Calculated properties

Calculations on Be_{Al} in Al3YN4 (Cm, no. 8) (ordered alloy, Wyckoff position 2a, coordinated by 4 N at an average distance of 1.92 Å) with DD-RSH-CAM (remark: this charge state isn't settled) yield a closest beryllium–nitrogen distance, charge state -1 of 1.65 Å and a distance of the Be atom from the lattice site, charge -1 of 1.09 Å.